{"compound": "KNa2VO4", "space_group": "I-42m, No. 121", "method": "r2SCAN+rVV10", "density [g/cm³]": 2.84, "energy above competing phases [meV/atom]": -3, "cohesive energy [eV/atom]": 4.83}
{"compound": "MgV3O7", "space_group": "Pnma, No. 62", "method": "r2SCAN+U", "density [g/cm³]": 3.65, "energy above competing phases [meV/atom]": 30}
{"compound": "ScZrN2", "space_group": "R-3m, No. 166", "method": "r2SCAN", "density [g/cm³]": 5.82, "energy above competing phases [meV/atom]": 11, "cohesive energy [eV/atom]": 6.92, "states at Fermi level [per eV per atom]": 0.24}
{"compound": "Mg2HgSe3", "space_group": "Cc", "method": "r2SCAN", "density [g/cm³]": 4.93, "energy above competing phases [meV/atom]": 14, "cohesive energy [eV/atom]": 2.97}